Calculated properties

1. Al(CH₃)₂F* → Al(CH₃)₂* + F* on the Al-terminated D0₂₃ ZrAl₃(110) surface: r2SCAN+rVV10//rev-vdW-DF2 (remark: this method puts whole depositions too far uphill) reaction energy (each species adsorbed separately) 0.33 eV
2. an O dangling bond (backed by one Si) with added H near the interface of amorphous SiO2 on monolayer MoS2, 0.5 Å into the amorphous SiO2 from interface 1: r2SCAN+rVV10 (remark: one site in one model; includes a wider rearrangement of the stack; the defect moves or rebonds away from this site; a lower structure may be missing; the same calculation in HSE06 missed its lab check) binding energy (positive if bound) relative to interstitial H 5.1 Å into the amorphous SiO2 (Fermi level at the VBM of monolayer MoS2) 2.01 eV
3. the gas-phase dissociation SiCl2(OtBu) → SiCl(OtBu) + Cl: CCSD(T)//ωB97X-D3(BJ) (remark: not checked against measurements) bond dissociation energy at 0 K 2.69 eV
4. first intermediate in the aqueous cleavage of the Si-N bond of Si(NH2)F2-NHSiH3 (a cluster model of silicon nitride) by HF with HCl, 3 further explicit waters, etchant at 1 mol/L, its parts already together, associative path; at this point: adduct: B3LYP-D4/C-PCM Si-N distance (bond to the leaving group) 1.702 Å
5. amorphous In-Ga-Zn oxide (In:Ga:Zn = 2:1:2), O atom (bonded to 1 Ga and 3 Zn; 2.62 Å from the defect) at an O vacancy (charge +2; the missing O was bonded to 1 In and 3 Zn; nearest metals Zn at 1.9 Å, Zn at 2.4 Å, Zn at 2.4 Å, In at 2.6 Å and Zn at 3.1 Å): r²SCAN (remark: such values missed their lab check; a learned potential made the glass) quadrupole coupling C_Q of ¹⁷O 3.13 MHz, field-gradient asymmetry η 0.78
6. amorphous SiO₂ surface with 4.1 OH groups per nm², band of the bend of OH bonded to Si (the 2nd highest in wavenumber of 3 such; one mode per cell) at the reacting site before the step O-H* + SiMe3(NC4H8) → O-SiMe2(NC4H8)* + CH4, cell area 1.5 nm²: r2SCAN+rVV10 (remark: such values missed their lab check in r2SCAN+rVV10; one small patch, and a learned potential made the glass) harmonic wavenumber 921 cm-1
7. wurtzite GaN (space group P63mc), Cd on Ga's site next to Fe on Ga's site, charge -1, spin 5/2, about Cs symmetry, nucleus: Ga with 4 N at 1.94 to 1.95 Å, 3.17 Å from the atom with the most spin, mean of 2 alike, the lower in isotropic coupling's size of 2 such: r2SCAN on HSE06 geometries (remark: the isotropic part lacks core polarization; in a test radical the isotropic part was over 25% off the all-electron value) isotropic ⁶⁹Ga hyperfine coupling a 6.82 MHz, axial ⁶⁹Ga hyperfine coupling b (A∥ = a + 2b) 0.87 MHz
8. gas-phase ligand exchange between HfF₄ and Al(N(CH₃)₂)3 to form Hf(N(CH₃)₂)F₃ and Al(N(CH₃)₂)2F: PW6B95-D3(BJ)//ωB97X-D3(BJ) (remark: not checked against measurements) reaction enthalpy at 298 K -2.7 kJ/mol
9. tetragonal rutile stannic oxide, Ag_Sn center, charge -1, spin 1, about D2h symmetry, nucleus: Sn with 6 O at 2.06 to 2.07 Å, 5.86 Å from the atom with the most spin, mean of 12 alike: HSE (remark: the isotropic part lacks core polarization) isotropic ¹¹⁹Sn hyperfine coupling a 3.78 MHz, axial ¹¹⁹Sn hyperfine coupling b (A∥ = a + 2b) -0.16 MHz
10. HCOOH* → HCOO* + H* on Ru(0001) precovered with 2.0 CH₂CHCHCH₂/nm², surface cell area 1.02 nm²: harmonic transition-state theory on RPBE//rev-vdW-DF2 (remark: any barrier to entering the layer is left out) log10 of the reaction probability per collision from the gas (300 °C, if the layer doesn't block it) -3.7
11. diamond cubic silicon (space group No. 227), S_Si-Te_Si, charge +1, spin 1/2, about Cs symmetry, nucleus: Si with 4 Si at 2.35 to 2.36 Å, 3.85 Å from the atom with the most spin, mean of 2 alike: r2SCAN on HSE06 geometries (remark: probably depends on the cell's size; sensitive to the k-mesh; the isotropic part lacks core polarization) isotropic ²⁹Si hyperfine coupling a -18.3 MHz, axial ²⁹Si hyperfine coupling b (A∥ = a + 2b) -0.69 MHz
12. amorphous Ga2O3, Ga atom (bonded to 4 O; to 5 O without the defect; 2.29 Å from the defect) at an O vacancy (charge +2; the missing O was bonded to 3 Ga; nearest metals Ga at 2.3 Å, Ga at 2.3 Å, Ga at 2.5 Å, Ga at 3.1 Å and Ga at 3.1 Å): r²SCAN (remark: such values missed their lab check; a learned potential made the glass) quadrupole coupling C_Q of ⁷¹Ga 30.4 MHz, field-gradient asymmetry η 0.60
13. water-driven breaking of the Si–O bond in SiF₃–OPO(OH)₂ (model cluster for PSG) in aqueous solution, promoted by H₃PO₄, 3 additional explicit water molecules, 1 M etchant, associative mechanism: LC-ωPBE-D3(BJ)/SMD//B3LYP-D4 (remark: this method missed its lab check) Gibbs energy barrier at 25 °C (largest rise from the reactants or any minimum reached first, even off the path) 47.3 kJ/mol, log10 of the Eyring rate per bond in s⁻¹ (25 °C, 1 mol/L of etchant) 4.5
14. dissociation step *SiF₃CH₃ → *CH₃ + *SiF₃ on the (0001) facet of Ti₅Si₃ terminated by both Si and Ti: RPBE//rev-vdW-DF2 (remark: the program warned about an electronic state) activation barrier from the adsorbed reactant 1.00 eV, energy of the transition state relative to the gas-phase reactant 0.62 eV
15. Au on Si's site near the interface of HfO2/SiO2 on Si0.75Ge0.25(001) strained to Si, 3.0 Å into the Si0.75Ge0.25 from interface 1, the upper (001) face of Si0.75Ge0.25 against SiO2: HISS (remark: one site in one model) transition level above valence band of Si0.75Ge0.25 (0/-1) 0.40 eV
16. a-Ga-Zn-O (cation ratio Ga:Zn = 1:2), O atom (bonded to 4 Zn at 1.95 to 2.03 Å), sample 6, generated by quenching, no defect introduced: r²SCAN (remark: such values missed their lab check; a learned potential made the glass) quadrupole coupling C_Q of ¹⁷O -1.52 MHz, field-gradient asymmetry η 0.44
17. cubic boron nitride, Va_N center, net spin moment: 1 μB for charge 0, 0 μB for charge -1: DD-r2SCAN (remark: a lower electronic state was found; such values missed their lab check) relaxation energy (charge 0, from the geometry of charge -1) 1.85 eV, Huang Rhys factor (charge 0, from the geometry of charge -1) 24, effective phonon energy (charge 0, along the 0/-1 configuration coordinate) 73 meV, relaxation energy (charge -1, from the geometry of charge 0) 1.42 eV, Huang Rhys factor (charge -1, from the geometry of charge 0) 19, effective phonon energy (charge -1, along the 0/-1 configuration coordinate) 71 meV
18. the gas-phase abstraction Rh(C2H4)2(acac) + Cl → Rh(CH3C(O)CHC(CH2)O)(C2H4)2 + HCl, acac: acetylacetonate: ωB97X-D3(BJ) Hirshfeld charge on the Rh in the first product 0.36 e, Cl-H distance (new bond in the second product) 1.28 Å, Cl-H Mayer bond order (new bond in the second product) 0.99, Hirshfeld charge on the Cl in the second product -0.13 e
19. InP (F-43m) with Sn replacing 3.12% of the P atoms (6.1×10²⁰ cm⁻³), ordered neutral dopants, lattice constants fixed at pristine r2SCAN+rVV10 values: r²SCAN (remark: not checked against measurements) mean linear lattice strain if the cell were freed 0.347 %, linear lattice strain per dopant density 5.67 Å³, calculated change in the band gap from the dopants' lattice strain alone -0.061 eV
20. amorphous form of In₂O₃, O atom (bonded to 4 In; 3.91 Å from the defect) at interstitial H (charge +1; as a hydroxyl; nearest metals In at 2.5 Å, In at 2.6 Å, In at 2.7 Å, In at 2.8 Å and In at 2.9 Å): LAK on r2SCAN geometries (remark: such values missed their lab check; a learned potential made the glass; the sign means little, as η is near 1) quadrupole coupling C_Q of ¹⁷O -1.53 MHz
21. ZrSi2 (space group Cmcm): RPBE on rescaled r2SCAN geometries (remark: not checked against measurements) bulk ballistic conductance per area at 300 K (along [100]) 0.341 ×10¹⁵ S/m²
22. amorphous InGaZnO4, O atom (neighbours Ga at 1.87 Å (which has 5 O), In at 1.99 Å (5 O), In at 2.17 Å (6 O); 2.56 Å from the defect) at an O vacancy (charge +2; the missing O was bonded to 2 In and 2 Ga; nearest metals In at 2.2 Å, Ga at 2.3 Å, Ga at 2.4 Å, In at 2.7 Å and Ga at 3.3 Å): r2SCAN with half a core hole (remark: such values missed their lab check; a learned potential made the glass) shift of the onset of the O K-edge absorption (relative to the same atom without the defect) -0.71 eV, shift of the centroid of the O K-edge absorption (relative to the same atom without the defect) -0.15 eV
23. splitting of surface-bound MoOCl₄ into adsorbed MoCl₄ and one oxygen adatom on the silicon-terminated (112) face of tetragonal MoSi₂ precovered with 7.3 hydrogen atoms per square nanometer, surface cell area 1.24 nm²: harmonic transition-state theory on optB88-vdW//rev-vdW-DF2 (remark: the same calculation in rev-vdW-DF2 missed its lab check on clean surfaces' barriers; the layer rearranges into a higher form than its reference, and a lower one may exist; the barrier may be too high, as the path starts above the reactants' lowest state; the surface itself rearranges; may be too fast, as any rise to the separated fragments isn't counted) log10 of the forward rate constant in s⁻¹ (200 °C) 0.0, log10 of the forward rate constant in s⁻¹ (300 °C) 2.1, log10 of the forward rate constant in s⁻¹ (400 °C) 3.6
24. N(CH₃)₂ adsorbed on the Si-terminated Mo₃Si(110) surface precovered with 11.8 Si atoms/nm², surface cell area 1.35 nm²: optB88-vdW//rev-vdW-DF2 (remark: the same calculation in rev-vdW-DF2 missed its lab check on clean surfaces; the surface itself rearranges) formation energy (against CH4(g), NH3(g) and H2(g)) 0.82 eV, change in adsorption energy from the clean surface (positive if weaker) -0.10 eV